Calculated properties

Calculations on Ca on Al's site in wurtzite AlN (P63mc) (charge -1) with DFT-HSE06 yield a shortest Ca–N distance around Ca (×3) of 2.17 Å, a Ca–N stretching force constant for the 3 nearest N neighbors of 9.4 eV/Å², a distance between Ca and its 4th closest N neighbour of 2.23 Å and a Ca–N stretching force constant for the 4th nearest N atom of 7.1 eV/Å².